Calculated properties

ωB97M-V/SMD//B3LYP-D4 gives TS2 for Al–N cleavage in Al(NH<sub>2</sub>)<sub>2</sub>(NH<sub>3</sub>)-NHAl(NH<sub>2</sub>)<sub>2</sub>(NH<sub>3</sub>) (AlN cluster model) by HF + H<sub>3</sub>O⁺ in water (3 further explicit waters, etchant at 1 mol/L, its parts already together, a path on which the metal first binds the new group; at this point: Al-N breaks) an Al–N(leaving group) Wiberg bond index of 0.08, an IAO charge on the central Al atom of 1.49 e and an IAO charge q(N) of the leaving atom of -1.05 e.